Calculated properties

- In$_5$Ga$_2$P$_3$As$_4$ (R3m): PET-MAD-S 1.6 (machine-learned potential) G$_{VRH}$ 30.29 GPa, polycrystalline Young's modulus (Hill) 77.96 GPa, C$_{11}$ 103.6 GPa, C$_{12}$ 40.79 GPa, C$_{13}$ 33.92 GPa, C$_{33}$ 125.0 GPa